DFT results

compound, symmetry, case, lab value, functional, remark, surface energy [J/m²]
tungsten molybdenum silicide (W2MoSi6), "C222, No. 21", "(001) face, 6.6 Å film", -, optB88-vdW, doubtful: it includes the strain energy of another functional's geometry, 2.14
intermetallic Ti3Mo4 (110), "C2/m, No. 12", 8.5 Å film, -, PET-OMat-S (machine-learned potential), -, 2.40
yttrium monoaluminate (YAlO3), "R-3c, No. 167", "(11-20) face, 10.6 Å film", -, PET-MAD-S 1.6+D3(BJ) (machine-learned potential), -, 1.81
Al2 As2 Ga2 In1 P3 (010), "Cm, No. 8", 8.0 Å film, -, PBE+D3(BJ), doubtful: it includes the strain energy of another functional's geometry, 0.93
theta-Al2O3, C2/m, "(100) surface, 22.9 Å film", Al2O3 (phase not stated): mean surface energy 0.905 J/m² (face), PBEsol, -, 0.76
beta-gallium mononitride (110), -, 9.7 Å film, -, PW91, doubtful: it includes the strain energy of another functional's geometry, 1.85
intermetallic CsRb (010), "P21/m, No. 11", 16.8 Å film, -, PBE, -, 0.16
corundum-type gallium sesquioxide (0001), -, 6.8 Å film, -, rSCAN, doubtful: it includes the strain energy of another functional's geometry, 1.27
Al1 Ga1 P1 Sb1 (11-20), "R3m, No. 160", 6.2 Å film, -, LDA, doubtful: it includes the strain energy of another functional's geometry, 0.82
NiCuAl2, Imm2, "(100) surface, 5.5 Å film", -, PBEsol, -, 1.55
NaCl-type stannous selenide (110), -, 6.3 Å film, -, LDA, doubtful: it includes the strain energy of another functional's geometry, 0.65
gallium aluminum phosphide (GaAl4P5), "I-4, No. 82", "(100) face, 8.7 Å film", -, SevenNet-0 (machine-learned potential), -, 1.32
scandium aluminum nitride (ScAlN2), "Pmmn, No. 59", "(010) face, 6.5 Å film", -, PET-OMat-S (machine-learned potential), -, 1.00
zirconium hafnium oxide (ZrHf3O8), "Cmmm, No. 65", "(100) face, 10.3 Å film", -, r2SCAN, -, 1.33
La2HgPbSi2, Imm2, "(010) surface, 4.6 Å film", -, PBEsol, -, 0.70
Pb3S2Se, I4/mmm, "(110) surface, 6.1 Å film", -, PBE, doubtful, 0.09
intermetallic Hf4PtCd (100), "C2/m, No. 12", 5.8 Å film, -, r2SCAN, doubtful: it includes the strain energy of another functional's geometry, 2.78
Ni2Cu5, C2/m, "(100) surface, 8.2 Å film", -, r2SCAN+rVV10, doubtful: it includes the strain energy of another functional's geometry, 2.27
intermetallic In3AuSn (010), "Cm, No. 8", 5.2 Å film, -, PBEsol, -, 0.60
hafnium titanium nitride (HfTi5N6), "C2/m, No. 12", "(100) face, 6.5 Å film", -, r2SCAN, -, 1.73
hafnium nickel silicide (Hf2Ni3Si4), "Cmce, No. 64", "(110) face, 7.2 Å film", -, PBEsol, -, 2.18
CoPt2Ni3, C2/m, "(100) surface, 6.4 Å film", -, EAM (force field), -, 2.49
sodium silver fluoride (Na3Ag2F5), "Immm, No. 71", "(010) face, 7.3 Å film", -, PBE, -, 0.22
zirconium titanate (ZrTiO4), "Pmc21, No. 26", "(110) face, 3.6 Å film", -, RPBE, doubtful: it includes the strain energy of another functional's geometry, 0.32